Simulation summary

optB88-vdW predicts that stannite-type Ag2ZnSnS4 ((110)-plane biaxial strain: -1.5%) has an energy relative to the unstrained cell of 3.031 meV/atom and a mean in-plane stress, positive in tension of -1.341 GPa.
GFN1-xTB (tight binding) predicts that SnGeSi8 (R3m) ((0001)-plane biaxial strain: +1.5%) has an energy relative to the unstrained cell of 4.916 meV/atom and a mean in-plane stress, positive in tension of 2.230 GPa.
DFT-LDA gives R-Nb2O5 ((001)-plane biaxial strain: +1%) an energy relative to the unstrained cell of 3.765 meV/atom and a mean in-plane stress, positive in tension of 4.447 GPa.
GGA-PBEsol gives AlAs ((110)-plane biaxial strain: -1.5%) an energy relative to the unstrained cell of 4.885 meV/atom and a mean in-plane stress, positive in tension of -2.251 GPa.
GFN1-xTB (tight binding) gives 2H-Ge (uniaxial strain ∥ [11-20]: +1.6%) an energy relative to the unstrained cell of 1.536 meV/atom and a uniaxial stress, positive in tension of 1.347 GPa.
r2SCAN+D3(BJ) predicts that W3NbS7Se (P3m1) ((0001)-plane biaxial strain: +2%) has an energy relative to the unstrained cell of 12.56 meV/atom and a mean in-plane stress, positive in tension of 5.352 GPa.
LAK gives LiMg6InO8 (P4/mmm) ((110)-plane biaxial strain: +1.5%) (remark: doubtful: it includes the strain energy of another functional's geometry) an energy relative to the unstrained cell of 9.153 meV/atom.
r2SCAN meta-GGA gives MgZn4O5 (R-3m) (-1% biaxial strain in the (0001) plane) an energy relative to the unstrained cell of 2.262 meV/atom and a mean in-plane stress, positive in tension of -3.767 GPa.
GFN1-xTB (tight binding) gives Ga3AlP4 (Cm) ((010)-plane biaxial strain: -2%) an energy relative to the unstrained cell of 8.049 meV/atom and a mean in-plane stress, positive in tension of -2.969 GPa.
MACE-MPA-0 (machine-learned potential) predicts that Sn2GeSi (P-4m2) (-1% biaxial strain in the (001) plane) has an energy relative to the unstrained cell of 1.308 meV/atom and a mean in-plane stress, positive in tension of -0.751 GPa.
GGA-PBEsol gives NaBaTiBiO6 (F-43m) (uniaxial strain ∥ [001]: -1%) an energy relative to the unstrained cell of 1.227 meV/atom and a uniaxial stress, positive in tension of -2.772 GPa.
GGA-PBE gives W2MoGeSi5 (Cm) ((001)-plane biaxial strain: +1.5%) an energy relative to the unstrained cell of 9.109 meV/atom and a mean in-plane stress, positive in tension of 6.894 GPa.
PET-OMat-S (machine-learned potential) predicts that Ti2CN (Pmmn) (under uniaxial strain of +1.6% in the [010] direction, other dimensions fixed) has an energy relative to the unstrained cell of 3.841 meV/atom and a uniaxial stress, positive in tension of 7.472 GPa.
GFN1-xTB (tight binding) predicts that InAs (shear strain of +3.6% between the [001] and [110] directions) has an energy relative to the unstrained cell of 2.112 meV/atom and a shear stress of 0.674 GPa.
GFN1-xTB (tight binding) gives BiTe (P-3m1) ((0001)-plane biaxial strain: +2.4%) an energy relative to the unstrained cell of 5.400 meV/atom and a mean in-plane stress, positive in tension of 1.185 GPa.
r2SCAN meta-GGA predicts that W2S3Se (Cm) ((100)-plane biaxial strain: +1%) (remark: doubtful: it includes the strain energy of another functional's geometry) has an energy relative to the unstrained cell of -3.274 meV/atom.
TPSS gives BaAgAs (P63/mmc) (uniaxial strain ∥ [0001]: +1.5%) an energy relative to the unstrained cell of 0.966 meV/atom and a uniaxial stress, positive in tension of 0.796 GPa.
MACE-MPA-0 (machine-learned potential) predicts that CoPd (P3m1) (uniaxial strain ∥ [1-100]: +0.75%) has an energy relative to the unstrained cell of 0.457 meV/atom and a uniaxial stress, positive in tension of 1.451 GPa.
GFN1-xTB (tight binding) predicts that SnGeSi (Imm2) (+1% uniaxial strain along [100]) has an energy relative to the unstrained cell of 0.598 meV/atom and a uniaxial stress, positive in tension of 0.734 GPa.
PET-OMat-S (machine-learned potential) predicts that Cd4Hg2SSe5 (P3m1) (uniaxial strain ∥ [0001]: -1%) has an energy relative to the unstrained cell of 0.524 meV/atom and a uniaxial stress, positive in tension of -0.570 GPa.
PET-OMAD-S (machine-learned potential) predicts that hcp Fe (P63/mmc) (-1.5% uniaxial strain along [11-20]) has an energy relative to the unstrained cell of 3.436 meV/atom and a uniaxial stress, positive in tension of -7.626 GPa.
PW91 predicts that LaAgO2 (P-6m2) (-3% biaxial strain in the (0001) plane) (remark: doubtful: it includes the strain energy of another functional's geometry) has an energy relative to the unstrained cell of 14.94 meV/atom.
DFT-LDA gives an ultrathin sheet of Bi2Se2Te (+1% equibiaxial in-plane strain) an energy relative to the unstrained cell of 1.431 meV/atom and a mean in-plane stress, positive in tension of 0.783 N/m.
PET-MAD-S 1.6+D3(BJ) (machine-learned potential) gives LaTaO4 (Cmc21) (shear strain of +3.6% between the [100] and [010] directions) an energy relative to the unstrained cell of 3.098 meV/atom and a shear stress of 2.025 GPa.